[HSE] ceria (CeO2) in Fm-3m, no. 225, ruthenium replacing cerium: distance from the Ru atom to its nearest neighbour, O (charge +1) = 1.91 Å, displacement of the Ru atom from the lattice site (charge +1) = 0.34 Å, distance from the Ru atom to its nearest neighbour, O (charge -1) = 1.94 Å, displacement of the Ru atom from the lattice site (charge -1) = 1.00 Å, distance from the Ru atom to its nearest neighbour, O (charge -2) = 1.93 Å, displacement of the Ru atom from the lattice site (charge -2) = 1.02 Å